DFT results

## WS2, recoiling S atom, 2H polytype, bonded to 3 W, 150-atom cell at 0 K, at r2SCAN+rVV10's lattice, kicked about 3° off [10-10], 65° from pointing at a bonded neighbour, on a line that passes 1.4 Å from the W atom 3.7 Å ahead, one trajectory after a recoil of 24.8 eV
r2SCAN molecular dynamics results
remark: may be off, as a trajectory didn't conserve energy well
displacement of the primary knock-on atom from its lattice site at 3.7 fs: 0.45 angstrom
displacement of the primary knock-on atom from its lattice site at 5.6 fs: 0.67 angstrom
displacement of the primary knock-on atom from its lattice site at 8.55 fs: 1.01 angstrom
displacement of the primary knock-on atom from its lattice site at 11.68 fs: 1.34 angstrom
displacement of the primary knock-on atom from its lattice site at 17.4 fs: 1.89 angstrom
displacement of the primary knock-on atom from its lattice site at 27.4 fs: 2.65 angstrom

## Sb2Te3, recoiling Te atom, tetradymite structure, bonded to 6 Sb, 140-atom cell at 0 K, at r2SCAN+rVV10's lattice, kicked along [0.09 0.91 -1 -0.23], 41° from pointing at a bonded neighbour, on a line that passes 0.9 Å from the Te atom 4.3 Å ahead, one trajectory after a recoil of 17.2 eV
r2SCAN molecular dynamics results
displacement of the primary knock-on atom from its lattice site at 80.01 fs: 2.85 angstrom
displacement of the primary knock-on atom from its lattice site at 119.78 fs: 3.28 angstrom
displacement of the primary knock-on atom from its lattice site at 180.48 fs: 3.53 angstrom
displacement of the primary knock-on atom from its lattice site at 262.98 fs: 4.27 angstrom
displacement of the primary knock-on atom from its lattice site at 397.98 fs: 4.00 angstrom
displacement of the primary knock-on atom from its lattice site at 592.98 fs: 3.71 angstrom

## GaN (P63mc), recoiling Ga atom, wurtzite structure, bonded to 4 N, 192-atom cell at 0 K, kicked about 3° off [11-20], 33° from pointing at a bonded neighbour, on a line that passes 0.2 Å from the Ga atom 3.2 Å ahead, one trajectory after a recoil of 74 eV
r2SCAN molecular dynamics results
remark: the pseudopotentials are a few % off in the closest collision
displacement of the primary knock-on atom from its lattice site at 5.51 fs: 0.78 angstrom
displacement of the primary knock-on atom from its lattice site at 7.94 fs: 1.09 angstrom
displacement of the primary knock-on atom from its lattice site at 11.37 fs: 1.51 angstrom
displacement of the primary knock-on atom from its lattice site at 17.04 fs: 2.07 angstrom
displacement of the primary knock-on atom from its lattice site at 25.77 fs: 2.40 angstrom
displacement of the primary knock-on atom from its lattice site at 38.92 fs: 2.50 angstrom

## AlAs (#216), recoiling As atom, bonded to 4 Al, 144-atom cell at 0 K, kicked about 3° off [100], 52° from pointing at a bonded neighbour, on a line that passes 1.9 Å from the Al atom 4.3 Å ahead, one trajectory after a recoil of 13.1 eV
r2SCAN molecular dynamics results
displacement of the primary knock-on atom from its lattice site at 6.91 fs: 0.40 angstrom
displacement of the primary knock-on atom from its lattice site at 8.91 fs: 0.51 angstrom
displacement of the primary knock-on atom from its lattice site at 13.05 fs: 0.73 angstrom
displacement of the primary knock-on atom from its lattice site at 19.72 fs: 1.06 angstrom
displacement of the primary knock-on atom from its lattice site at 27.12 fs: 1.39 angstrom
displacement of the primary knock-on atom from its lattice site at 41.44 fs: 1.94 angstrom